beta-Ga2O3 (space group C2/m), interstitial C, net spin 0 μB at charge +2 and 1 μB at charge +1 by HISS (remark: one charge is never the lowest (negative U); from an extrapolated curve; such barriers missed their lab check, and real ones can be far lower) => classical capture barrier from the configuration-coordinate curves (electron capture at charge +2) 0.05 eV, Marcus capture barrier (electron capture at charge +2) 0.05 eV
alpha-GaN, Hg_Ga defect, M_tot = 1 μ_B at q = 0, M_tot = 0 μ_B at q = -1 by DD-r2SCAN (remark: such barriers missed their lab check, and real ones can be far lower) => classical capture barrier from the configuration-coordinate curves (electron capture at charge 0) 1.90 eV, Marcus capture barrier (hole capture at charge -1) 0.15 eV
sapphire (Al2O3), Rh_i defect, M_tot = 1 μ_B at q = +2, M_tot = 2 μ_B at q = +1 by HISS (remark: the carrier changes its orbital on the way; such barriers missed their lab check, and real ones can be far lower) => classical capture barrier from the configuration-coordinate curves (electron capture at charge +2) 1.28 eV, Marcus capture barrier (electron capture at charge +2) 1.44 eV, Marcus capture barrier (hole capture at charge +1) 1.16 eV
quartz (SiO2) (space group P3_221), Pd_Si defect, M_tot = 0 μ_B at q = -2, M_tot = 1 μ_B at q = -3 by DD-r2SCAN (remark: a lower electronic state was found; an unsure charge correction; one vibration describes it poorly; a lower state was found; such barriers missed their lab check, and real ones can be far lower) => classical capture barrier from the configuration-coordinate curves (electron capture at charge -2) 0.17 eV, Marcus capture barrier (electron capture at charge -2) 0.07 eV